{"compound": "CoPd5Si3", "space_group": "Amm2", "method": "DFT (r2SCAN)", "remark": "the magnetic order is undecided", "total magnetic moment per atom [μ_B/atom]": 0.00}
{"compound": "IrTaO5", "space_group": "P4/nmm", "method": "r2SCAN+rVV10", "total magnetic moment per atom [μ_B/atom]": 0.00}
{"compound": "orthorhombic Ti2RuO5", "space_group": "No. 47", "method": "r2SCAN+U", "remark": "the magnetic order is undecided", "total magnetic moment per atom [μ_B/atom]": 0.18}
{"compound": "hexagonal TiB4", "space_group": "No. 194", "method": "DFT (r2SCAN)", "total magnetic moment per atom [μ_B/atom]": 0.00}
{"compound": "monoclinic Ag4ZnS3", "space_group": "No. 4", "method": "r2SCAN+rVV10", "total magnetic moment per atom [μ_B/atom]": 0.00}
{"compound": "monoclinic LaSc3Si3", "space_group": "No. 9", "method": "DFT (r2SCAN)", "remark": "the magnetic order is undecided", "total magnetic moment per atom [μ_B/atom]": 0.05}
{"compound": "HfNi4As4", "space_group": "I4/mmm", "method": "r2SCAN+rVV10", "remark": "the magnetic order is undecided", "total magnetic moment per atom [μ_B/atom]": 0.00}
{"compound": "monoclinic Na2GaBO4", "space_group": "No. 14", "method": "DFT (r2SCAN)", "total magnetic moment per atom [μ_B/atom]": 0.00}
{"compound": "hexagonal BaSrTc2O6", "space_group": "No. 194", "method": "hybrid DFT (HSE06)", "total magnetic moment per atom [μ_B/atom]": 0.00}
{"compound": "orthorhombic HfV2Co", "space_group": "No. 31", "method": "DFT (r2SCAN)", "remark": "the magnetic order is undecided", "total magnetic moment per atom [μ_B/atom]": 0.11}
{"compound": "monoclinic ZnVTe2", "space_group": "No. 5", "method": "r2SCAN+rVV10", "total magnetic moment per atom [μ_B/atom]": 0.75}
{"compound": "CsLi3Ti2F12", "space_group": "P312", "method": "DFT (r2SCAN)", "total magnetic moment per atom [μ_B/atom]": 0.00}
{"compound": "Zn3VO5", "space_group": "P-1", "method": "r2SCAN+U+rVV10", "total magnetic moment per atom [μ_B/atom]": 0.00}
{"compound": "tetragonal Ti4Mn4H", "space_group": "No. 139", "method": "DFT (r2SCAN)", "total magnetic moment per atom [μ_B/atom]": 0.49}
{"compound": "cubic ordered Mg0.25Hg0.75Te", "space_group": "No. 215", "method": "r2SCAN+rVV10", "total magnetic moment per atom [μ_B/atom]": 0.00}
{"compound": "orthorhombic AlWO5", "space_group": "No. 25", "method": "r2SCAN+rVV10", "remark": "the magnetic order is undecided", "total magnetic moment per atom [μ_B/atom]": 0.07}
{"compound": "rhombohedral Mn2Ga6P", "space_group": "No. 166", "method": "DFT (r2SCAN)", "total magnetic moment per atom [μ_B/atom]": 0.00}
{"compound": "monoclinic ThZr5Ni2", "space_group": "No. 8", "method": "DFT (r2SCAN)", "total magnetic moment per atom [μ_B/atom]": 0.00}
{"compound": "rutile MgF2", "method": "SCAN", "total magnetic moment per atom [μ_B/atom]": 0.00}
{"compound": "hexagonal HfTi2Ni9", "space_group": "No. 194", "method": "DFT (r2SCAN)", "total magnetic moment per atom [μ_B/atom]": 0.00}
{"compound": "monoclinic NiP2Se7", "space_group": "No. 12", "method": "r2SCAN+rVV10", "total magnetic moment per atom [μ_B/atom]": 0.00}
{"compound": "gillespite II (BaFeSi4O10)", "method": "r2SCAN+U", "remark": "the magnetic order is undecided", "total magnetic moment per atom [μ_B/atom]": 0.25}
{"compound": "tetragonal Mg2CrAu", "space_group": "No. 123", "method": "DFT (r2SCAN)", "total magnetic moment per atom [μ_B/atom]": 0.06}
{"compound": "cubic Ni2SnO4", "space_group": "No. 227", "method": "r2SCAN+U", "total magnetic moment per atom [μ_B/atom]": 0.00}
{"compound": "orthorhombic ScHf2N", "space_group": "No. 20", "method": "DFT (r2SCAN)", "total magnetic moment per atom [μ_B/atom]": 0.00}
{"compound": "Ta3Te5", "space_group": "P21/m", "method": "r2SCAN+rVV10", "remark": "the magnetic order is undecided", "total magnetic moment per atom [μ_B/atom]": 0.03}
{"compound": "trigonal Ca2RuIn", "space_group": "No. 156", "method": "DFT (r2SCAN)", "total magnetic moment per atom [μ_B/atom]": 0.00}
{"compound": "tetragonal Mn2IrPd2Be", "space_group": "No. 123", "method": "DFT (r2SCAN)", "total magnetic moment per atom [μ_B/atom]": 0.04}
{"compound": "MnB4O7", "space_group": "Pmn21", "method": "r2SCAN+U", "total magnetic moment per atom [μ_B/atom]": 0.00}
{"compound": "triclinic Y2BiO5", "space_group": "No. 1", "method": "r2SCAN+rVV10", "total magnetic moment per atom [μ_B/atom]": 0.00}
{"compound": "tetragonal Co6Pd2C", "space_group": "No. 123", "method": "DFT (r2SCAN)", "total magnetic moment per atom [μ_B/atom]": 0.00}
{"compound": "Ge6As2Te9", "space_group": "R3m", "method": "vdW-DF-cx", "total magnetic moment per atom [μ_B/atom]": 0.00}